Calculated properties

| Formula | Symmetry | Functional | Splitting of the top two valence bands [eV] |
|---|---|---|---|
| C15H12Br2O3 | P-1 | r²SCAN+rVV10 | 0.07 |
| triclinic Er7C2NI12 | P-1, #2 | r²SCAN+rVV10 | 0.00 |
| Cs2Ba(SeO3)2 | R-3m | DFT-r2SCAN | 0.12 |
| monoclinic ScK3F6 | P21/c, #14 | DFT-r2SCAN | 0.00 |
| rhombohedral Tl3SbS3 | R3m, #160 | r²SCAN+rVV10 | 0.00 |
| orthorhombic ZnYCsTe2Se | Cmcm, #63 | r²SCAN+rVV10 | 0.00 |
| monoclinic CuLiNaBr3 | P21/m, #11 | DFT-r2SCAN | 0.17 |
| trigonal ZrAcSbO6 | P-31c, #163 | DFT-r2SCAN | 0.00 |
| La2PdPtO6 | C2/m | DFT-r2SCAN | 0.48 |
| triclinic C12H22B12Cl12N4 | P-1, #2 | r²SCAN+rVV10 | 0.01 |
| triclinic C22H30CdCl2N10O6S2 | P-1, #2 | r²SCAN+rVV10 | 0.03 |
| CsDyS2 | P63/mmc | r²SCAN+rVV10 | 0.00 |